[r²SCAN-D4//ωB97X-D3(BJ)] gas-phase dissociative electron attachment e⁻ + CuH(vtms) → Cu(vtms) + H⁻, vtms: vinyltrimethylsilane (remark: not checked against measurements): thermochemical threshold energy at 0 K = 2.96 eV
[CCSD(T)//ωB97X-D3(BJ)] e + NiCl2(PH3) → PH3 + NiCl2+ + 2e (dissociative ionization, gas phase) (remark: not checked against measurements; a ground state's spin is unsure): thermochemical threshold energy at 0 K = 12.37 eV
[B2GP-PLYP-D3(BJ)//ωB97X-D3(BJ)] dissociative attachment of an electron to the isolated 1:1 pyridine adduct of HfF4 to give the HfF4⁻ anion and free pyridine, py: pyridine (remark: not checked against measurements): thermochemical threshold energy at 0 K = 0.80 eV
[ωB97M-V//ωB97X-D3(BJ)] e + AlH2(SH) → SH + AlH2+ + 2e (dissociative ionization, gas phase) (remark: not checked against measurements): thermochemical threshold energy at 0 K = 11.15 eV
[r²SCAN-D4//ωB97X-D3(BJ)] gas-phase dissociative electron attachment e⁻ + CuH(dmap) → CuH + dmap⁻, dmap: 1-dimethylamino-2-propoxo (remark: not checked against measurements): thermochemical threshold energy at 0 K = 1.21 eV
[r²SCAN-D4//ωB97X-D3(BJ)] gas-phase dissociative electron attachment e⁻ + ScHEt2 → ScHEt⁻ + C2H5 (remark: not checked against measurements): thermochemical threshold energy at 0 K = 2.00 eV
[PBE0-D3(BJ)//ωB97X-D3(BJ)] gas-phase DEA channel LaCl3(AsH3) + e⁻ → LaCl3⁻ + AsH3 (remark: not checked against measurements): thermochemical threshold energy at 0 K = -0.86 eV
[r²SCAN-D4//ωB97X-D3(BJ)] gas-phase dissociative ionization e⁻ + Me2S2 → CH3SSCH2⁺ (rearranged) + H + 2 e⁻, parent molecule: dimethyl disulfide (remark: not checked against measurements): thermochemical threshold energy at 0 K = 10.74 eV
[r²SCAN-D4//ωB97X-D3(BJ)] reaction CrF5(g) + e⁻ → CrF4⁺(g) + F(g) + 2e⁻ (remark: not checked against measurements): thermochemical threshold energy at 0 K = 13.39 eV
[PBE0-D3(BJ)//ωB97X-D3(BJ)] gas-phase ion-pair formation e⁻ + Ni(dmamp)2 → Ni(dmamp)⁻ + dmamp⁺ (rearranged) + e⁻, dmamp: 1-dimethylamino-2-methyl-2-propoxo (remark: not checked against measurements; a ground state's spin is unsure): thermochemical threshold energy at 0 K = 8.73 eV
[r²SCAN-D4//ωB97X-D3(BJ)] e + ZrCl(OH)3 → OH + ZrCl(OH)2+ + 2e (dissociative ionization, gas phase) (remark: not checked against measurements): thermochemical threshold energy at 0 K = 12.10 eV
[CCSD(T)//ωB97X-D3(BJ)] the gas-phase dissociative ionization e⁻ + SiF(NH2) → Si(NH2) + F⁺ + 2 e⁻ (remark: not checked against measurements): thermochemical threshold energy at 0 K = 23.66 eV
[r²SCAN-D4//ωB97X-D3(BJ)] dissociative electron capture by gaseous GeFI2 to give GeFI⁻ and atomic iodine (remark: not checked against measurements): thermochemical threshold energy at 0 K = -0.43 eV
[PBE0-D3(BJ)//ωB97X-D3(BJ)] the gas-phase dissociative ionization e⁻ + MoCp(CO)(NO) → MoCp(CO)⁺ + NO + 2 e⁻ (remark: not checked against measurements): thermochemical threshold energy at 0 K = 9.74 eV
[r²SCAN-D4//ωB97X-D3(BJ)] dissociative electron capture by gaseous MoOClI to give MoOI + Cl⁻ (remark: not checked against measurements): thermochemical threshold energy at 0 K = 0.92 eV
[CCSD(T)//ωB97X-D3(BJ)] electron-induced heterolytic cleavage O2CH → HCO⁺ + O⁻ in the gas phase, parent molecule: the neutral radical of the formato ligand (remark: not checked against measurements): thermochemical threshold energy at 0 K = 10.85 eV